Task: estimate the r2SCAN meta-GGA result for an extra Ni atom in amorphous Si3N4 (charge +2, mean over cells' lowest sites) (remark: this method missed its lab check; a learned potential made the glass; the guest binds to a flaw of the glass in some cells).
Answer: distance from Ni to its nearest atom 2.00 Å

Q: What does r2SCAN meta-GGA give for interstitial Ni in amorphous SiO2 (charge 0, mean over cells' lowest sites) (remark: this method missed its lab check; a learned potential made the glass)?
A: The distance from Ni to its nearest atom is 1.79 Å.

Task: estimate the r2SCAN meta-GGA result for Ni_i at the threading screw dislocation (b = c) in hexagonal GaN (P6_3mc) (Burgers vector [0001], line along [0001], lowest core structure found, one defect per 10.4 Å of line).
Answer: distance from Ni to its nearest atom (in the bulk, charge +1) 1.84 Å, Löwdin charge of Ni (in the bulk, charge +1) 0.88 e and Hirshfeld moment of Ni (in the bulk, charge +1) 0.73 μB

Task: estimate the r2SCAN meta-GGA result for an interstitial metal atom, Ni, in organosilicate low-k dielectric (SiCOH) with [CH3]/[Si] = 2/3 (charge +1, mean over cells' lowest sites) (remark: this method missed its lab check; the glass is a bond-switching model).
Answer: distance from Ni to its nearest atom 2.02 Å

Task: estimate the r2SCAN meta-GGA result for Ni_Si at the C-core 90° Shockley partial in the basal plane of hexagonal SiC (P6_3mc) (4H polytype, Burgers vector 1/3⟨1-100⟩, line along ⟨11-20⟩, glide plane (0001), core structure: glide set, with the double-period reconstruction, one defect per 12.3 Å of line).
Answer: distance from Ni to its nearest atom (at the core, charge -1) 1.89 Å, Löwdin charge of Ni (at the core, charge -1) 0.99 e, Hirshfeld moment of Ni (at the core, charge -1) 0.73 μB, distance of its best site from the core's centre (charge -1) 0.6 Å and excess Voronoi volume of its best site in the clean core (charge -1) 5.9 %